First-principles data

PBE+SOC gives AlMoN$_2$ (space group P$\bar{3}$m1, #164) (at 3 GPa) a theoretical band gap of 0.0 eV.
r2SCAN gives a nanosheet of GeSb$_2$Te$_4$ a theoretical band gap of 0.8 eV.
HSE06 gives Mg$_3$OSn (space group Pm$\bar{3}$m, #221) a theoretical band gap of 0.0 eV.
RPBE predicts that MnO$_3$Sc (space group R$\bar{3}$c, #167) has a theoretical band gap of 0.0 eV.